FE Hf0.5Zr0.5O2(111) (Pca2_1) between (111)-oriented rhodium plates with no voltage across them (6 cation planes thick, ordered alloy, fcc Rh strained to fit the film, abrupt single-domain model, polarization counted from cubic fluorite, with 1/2 N added for each outermost cation at its top interface, polarized toward the top interface) was studied in LDA on r2SCAN+rVV10 geometries (remark: the same calculation in HSE06 missed its lab check), where its conduction-band offset from the electrode Fermi level (P away from the interface) equals 1.80 eV, its electron injection barrier at the electrode to which the polarization points equals 2.01 eV, its hole Schottky barrier height with polarization pointing away from the interface equals 2.19 eV and its hole barrier Φ_h at the interface with positive bound polarization charge equals 1.97 eV.
a wurtzite ZnO(0001) capacitor with N-terminated MoN(0001) electrodes under short-circuit boundary conditions (8 cation layers, NiAs-type MoN pseudomorphic to the film, single ferroelectric domain, abrupt junctions) was studied in PBEsol with a finer k-mesh on r2SCAN+rVV10 geometries (remark: the same calculation in HSE06 missed its lab check; an electrode reconstructed; carriers spilled into the film in r2SCAN+rVV10, so barriers and fields reflect a pinned band edge, not the interface), where its conduction-band offset from the electrode Fermi level (P away from the interface) equals 0.94 eV, its electron injection barrier at the electrode to which the polarization points equals 0.41 eV, its hole Schottky barrier height with polarization pointing away from the interface equals -0.23 eV and its hole barrier Φ_h at the interface with positive bound polarization charge equals 0.31 eV.
a wurtzite-phase Al0.86Sc0.14N(0001) film with top and bottom WSi2(110) electrodes shorted together (8 cation planes thick, ordered alloy with zigzag chains of the rarer cation, tetragonal WSi2 strained to fit the film, abrupt single-domain model) was studied in spin-polarized r2SCAN+rVV10 on geometries relaxed without spin (remark: the same calculation in HSE06 missed its lab check; the electrode is strained by up to 7.7%; an electrode reconstructed), where its conduction-band offset from the electrode Fermi level (P away from the interface) equals 1.64 eV, its electron injection barrier at the electrode to which the polarization points equals 2.05 eV, its hole Schottky barrier height with polarization pointing away from the interface equals 2.38 eV and its hole barrier Φ_h at the interface with positive bound polarization charge equals 1.97 eV.
Within PBEsol with a finer k-mesh on r2SCAN+rVV10 geometries, an MFM capacitor at V = 0 (film: Pca21 ZrO2 (111), both electrodes: Ru (0001)) (6 cation planes thick, hcp Ru strained to fit the film, abrupt single-domain model, polarization counted from cubic fluorite, with 1/2 O removed and 1/2 F added for each outermost cation at its top interface, polarized toward the top interface) (remark: the same calculation in HSE06 missed its lab check) is found to have a conduction-band offset from the electrode Fermi level (P away from the interface) of 1.34 eV, an electron injection barrier at the electrode to which the polarization points of 1.46 eV, a hole Schottky barrier height with polarization pointing away from the interface of 2.45 eV and a hole barrier Φ_h at the interface with positive bound polarization charge of 2.33 eV.